- CaZn2Sb2 (#164): r2SCAN+rVV10 formation enthalpy -0.55 eV atom⁻¹
- MgAgSn (#216): r2SCAN+rVV10 density 6.21 g/cc, E_hull (compound itself excluded from the hull) -12 meV atom⁻¹, crystal binding energy relative to isolated atoms 2.95 eV atom⁻¹, DOS at the Fermi level 0.33 per eV per atom
- ScInSe2 (#166): r2SCAN+rVV10, without spin-orbit coupling, over all directions conduction-band effective mass 0.94 m_e
- NaSb5Te8 (#10), temperature: 600, bands: hse06, carriers: holes, doping: 19: AMSET without the carriers' screening of phonons (r2SCAN's bands fitted to HSE06's, with spin-orbit coupling) polar optical phonon (POP) fraction of intrinsic hole scattering at 600 K 89 %, inverse hole lifetime due to polar phonons in the impurity-free crystal at 600 K 95.7 per ps, σ (p = 10¹⁹ cm⁻³, 600 K, AMSET) 42 S/cm, Seebeck coefficient calculated with AMSET at 600 K and a hole concentration of 10¹⁹ cm⁻³ 288 μV K⁻¹
- V2FeB2 (P4/mbm): r²SCAN formation enthalpy -0.68 eV atom⁻¹
- Mg3W2Mo3N10 (#63), (312)-oriented surface: r²SCAN specific surface energy 1.64 J/m²
- Nb2V4O9 (#165): r2SCAN+U bulk modulus B 175 GPa
- FeBe4Ge (#216): r²SCAN shear modulus 107 GPa, modulus of elasticity 264 GPa